Computed values

Compound, Space group, Case, Theory, Remark, Result
amorphous Ga-Zn oxide (Ga:Zn = 1:1), -, "O atom (bonded to 2 Ga and 1 Zn at 1.81 to 2.09 Å), defect-free, quenched sample 4", r2SCAN with semicore states, "such values missed their lab check; a learned potential made the glass; the sign means little, as η is near 1", quadrupole coupling C_Q of ¹⁷O -4.44 MHz
KTaO3, Pm-3m, "cubic perovskite, uniaxial tension along [110], lateral stresses relaxed", DFT-r2SCAN, "run without spin, though a magnetic state lies lower at the highest stress; past the first instability in r2SCAN", volume change (at 1% tensile strain) 0.5 %; volume change (at 2.5% tensile strain) 1.2 %; volume change (at 5% tensile strain) 2.5 %; volume change (at 7.5% tensile strain) 3.9 %; volume change (at 10% tensile strain) 5.3 %; volume change (at 12.5% tensile strain) 6.9 %
Al(CH3)2* + CuCl* -> Al(CH3)2Cl* + Cu* on Al/Cu-terminated η2 CuAl (001) (lattice parameters b < c < a), -, -, r2SCAN+rVV10//rev-vdW-DF2, this method puts whole depositions too far uphill, reaction energy (each species adsorbed separately) 0.14 eV
Cl on Se's site beside a vacancy of Se in the same plane in free-standing monolayer 2H-MoSe2, -, -, DFT-HSE06, "such sites, shapes and spins missed their lab check", "net spin moment (charge +1) 0.0 μB; distance from the Cl atom to its nearest neighbour, Mo (charge +1) 2.42 Å; Bader charge of the Cl atom (charge +1) -0.56 e; distance from the Cl atom to its nearest neighbour, Mo (charge 0) 2.44 Å; Bader charge of the Cl atom (charge 0) -0.58 e; net spin moment (charge -1) 2 μB"
gaseous TiCl(NH2)2, -, name: diamidochlorotitanium, binary-encounter-Bethe (BEB) theory on G0W0 levels//ωB97X-D3(BJ), not checked against measurements, peak total electron-impact ionization cross section 13.3 Å²; electron energy at the peak of the ionization cross section 74 eV
reaction AlH(N(CH3)3)* → Al(N(CH3)3)* + H* on Al-terminated D023-ZrAl3(110), -, -, harmonic transition-state theory on rev-vdW-DF2, this method missed its lab check on barriers, "log10 of the forward rate constant in s⁻¹ (200 °C) 9.1; log10 of the forward rate constant in s⁻¹ (300 °C) 9.8; log10 of the forward rate constant in s⁻¹ (400 °C) 10.3; log10 of the backward rate constant in s⁻¹ (300 °C, per site at unit coverages) 9.8"
elementary step cyclo[C(CH2)CCCHCH(O)]* → cyclo[C(CH)CCCHCH(O)]* + H* on the Ir(100) surface, -, -, harmonic transition-state theory on optB88-vdW//rev-vdW-DF2, the same calculation in rev-vdW-DF2 missed its lab check on barriers, "log10 of the forward rate constant in s⁻¹ (200 °C) 4.2; log10 of the forward rate constant in s⁻¹ (300 °C) 5.8; log10 of the forward rate constant in s⁻¹ (400 °C) 6.9; log10 of the backward rate constant in s⁻¹ (300 °C, per site at unit coverages) 7.6"
gas-phase abstraction SiH(N(CH3)2)3 + NH2 → SiH(N(CH2)(CH3))(N(CH3)2)2 + NH3, -, -, PW6B95-D3(BJ)//ωB97X-D3(BJ), the same calculation in ωB97M-V missed its lab check on activation energies, "activation enthalpy at 298 K (from separated reactants, doublet path) -3.7 kJ/mol"
H interstitial near the SiO2–Si(110) interface, -, "depth of 3.0 Å in amorphous SiO2 from interface 2, 1 O neighbor(s) in charge state +1, 1 Si neighbor(s) in charge state -1", DFT-HSE06, "one site in one model; its rebonding leaves an atom further out short of a bond; the H stays a proton, with its electrons on the stack's own atoms; this method missed its lab check", isotropic Si-29 hyperfine coupling of the atom with the most spin (charge state 0) -279.8 MHz
InAl3P4, P-43m, "Sr_In defect, ordered alloy", DFT-HSE06, not checked against measurements, zero phonon line (electron capture at charge 0) 1.77 eV; relaxation energy (electron capture at charge 0) 0.27 eV; mean phonon energy (electron capture at charge 0) 33 meV; lower bound on the Huang Rhys factor (electron capture at charge 0) 8.2; classical barrier to nonradiative capture (electron capture at charge 0) 2.10 eV; emission peak if radiative (electron capture at charge 0) 1.50 eV
"initially bare CoSi2(111), ending in a Si-Co-Si trilayer, after adsorbing 3.6 O per nm²", -, "reaction H2O(g) → O(surface) + H2(g), 1.10 nm² cell", r2SCAN+rVV10, "not checked against measurements; a rebuilt layer, which a real surface needn't reach", mean reaction energy (from zero up to this coverage) -1.20 eV
GaP, F-43m, "P-site Te at the P core of the 90° Lomer dislocation, Burgers vector 1/2⟨110⟩, line along ⟨110⟩, glide plane (001), core structure: 5/7 ring, one defect per 15.4 Å of line", DFT-r2SCAN, "not checked against measurements; includes the potential of a charged line, which depends on the cell; the crystal between the cell's cores is strongly sheared", "transition level above the bulk valence band (+1/-1, at the core) 1.01 eV"
Ti2AlN, P6_3/mmc, "vacancy-assisted Bi migration, Al-site substitutional–vacancy pair, vacancy also on the Al site", RPBE on r2SCAN geometries, the same calculation in r2SCAN missed its lab check; diffusion in real samples may be far faster, activation energy of diffusion with equilibrium vacancies (against bulk Al) 3.22 eV
Pca2₁ ZrO2 with Sc on 6.25% and V on 6.25% of the cation sites, -, "stress-free, single Zr28Sc2V2O64 special quasirandom structure, collective polarization reversal through the Pbcm intermediate with oxygen crossing the cation planes", DFT-r2SCAN, not checked against measurements, "switching barrier 125.8 meV per formula unit; energy of the reversed state relative to the start, with the dopants left in place 3.3 meV per formula unit; spontaneous polarization (half the charge switched along c) 82.0 μC/cm²"
CH3OH(a) → CH3(a) + OH(a) on oxygen-precovered molybdenum (110) at 10.7 O nm⁻², -, A = 1.12 nm², RPBE//rev-vdW-DF2, the layer has a lower arrangement that the search missed, "activation barrier from the adsorbed reactant 1.39 eV; reverse activation barrier from the separately adsorbed products 2.39 eV; energy of the transition state relative to the gas-phase reactant 1.15 eV; energy of the transition state less that on the clean surface, both relative to the gas 0.17 eV"
alpha-Al2O3, -, "nearest-neighbor C_Al–Zn_Al pair, charge -1, spin 1/2, about C1 symmetry, nucleus: Al with 6 O at 1.75 to 2.06 Å, 3.1 Å from the atom with the most spin", r2SCAN on HSE06 geometries, the isotropic part lacks core polarization, isotropic ²⁷Al hyperfine coupling a 24.2 MHz; axial ²⁷Al hyperfine coupling b (A∥ = a + 2b) 1.95 MHz